Calculated properties

formula & symmetry & case & method & result \\
\hline
CrNb4V2SiO20 & P-4, no. 81 & - & r2SCAN+rVV10 & formation energy from the elements -2.67 eV per atom \\
UZr3C4 & P2/c, no. 13 & - & r2SCAN & incompressibility 227 GPa \\
Fe2CoAl8 & C2/m, no. 12 & - & r2SCAN & mean atomic volume 14.3 A^3/atom \\
Ca4Lu2O7 & R-3m & - & r2SCAN & shear elastic modulus 68 GPa; Young's modulus E 174 GPa \\
HgZn2Si3As6 & I2_12_12_1, no. 24 & - & r2SCAN & formation energy from the elements -0.19 eV per atom \\
Ta3S & P4/nmm, no. 129 & spin polarization neglected & r2SCAN+rVV10 & mean atomic volume 17.2 A^3/atom \\
AgBS2 & I-42d, no. 122 & - & r2SCAN+rVV10 & net spin moment 0.00 μB/atom \\
Ca2Ge3O8 & R-3c, no. 167 & - & r2SCAN & crystallographic density Dx 4.63 g/cm³; energy relative to competing phases 81 meV per atom; crystal binding energy relative to isolated atoms 5.26 eV per atom \\